Calculated properties

Within HSE06, trigonal IrPt$_{2}$AgSe$_{6}$ (space group P-31m) is found to have a calculated minimum direct band gap of 0.78 eV. BaPdSe (space group P213) was studied in r²SCANh, where its calculated minimum direct band gap equals 1.71 eV, its calculated energy gap including spin-orbit interaction equals 1.23 eV, its calculated density equals 6.61 g/cc and its decomposition energy (negative if stable) equals 251 meV/atom. When Gd2Ti2O5S2 (I4/mmm) is measured, the optical gap is 2.1 eV. Ruddlesden–Popper gadolinium titanium oxysulfide was studied in HSE06, where its calculated minimum direct band gap equals 1.97 eV. orthorhombic Sr$_{3}$SbAs (space group Pnma) was studied in HSE06, where its calculated minimum direct band gap equals 1.47 eV and its calculated energy gap including spin-orbit interaction equals 1.39 eV. Within HSE06, orthorhombic aluminum chromate (Al$_{2}$Cr$_{3}$O$_{12}$) (space group Pbcn) is found to have a calculated minimum direct band gap of 3.78 eV. Within HSE06, triclinic WCr$_{2}$Al$_{2}$O$_{12}$ (space group P-1) is found to have a calculated minimum direct band gap of 3.77 eV. Within HSE06, Bi2ZnSnO8 (space group C2/c) is found to have a calculated minimum direct band gap of 1.08 eV. rhombohedral Ag$_{3}$LaSe$_{3}$ (space group R-3) was studied in HSE06, where its calculated minimum direct band gap equals 1.83 eV and its calculated energy gap including spin-orbit interaction equals 1.70 eV. orthorhombic phosphorus trichloride (PCl$_{3}$) (space group Pnma) was studied in HSE06, where its calculated minimum direct band gap equals 4.99 eV. cubic Hg$_{3}$S$_{2}$F$_{2}$ (space group I2$_{1}$3) was studied in HSE06, where its calculated minimum direct band gap equals 3.40 eV. Within HSE06, monoclinic ordered CuGa$_{0.4}$Al$_{0.6}$O$_{2}$ (space group C2/m) is found to have a calculated minimum direct band gap of 3.08 eV and a calculated energy gap including spin-orbit interaction of 3.07 eV. Within HSE06, monoclinic V$_{3}$NbO$_{10}$ (space group P2$_{1}$) is found to have a calculated minimum direct band gap of 3.20 eV. Within HSE06, Na2ThCl6 (space group P42/mnm) is found to have a calculated minimum direct band gap of 6.17 eV. Within HSE06, tetragonal V$_{4}$SrNa$_{2}$O$_{12}$ (space group P4/nbm) is found to have a calculated minimum direct band gap of 4.75 eV, a calculated density of 3.10 g/cc and a decomposition energy (negative if stable) of -16 meV/atom. Within HSE06, pyrochlore Mo$_{2}$Gd$_{2}$O$_{7}$ is found to have a calculated minimum direct band gap of 1.15 eV. rhombohedral AgY$_{4}$Na$_{3}$Se$_{6}$S$_{2}$ (space group R-3m) was studied in HSE06, where its calculated minimum direct band gap equals 2.92 eV and its calculated energy gap including spin-orbit interaction equals 2.56 eV.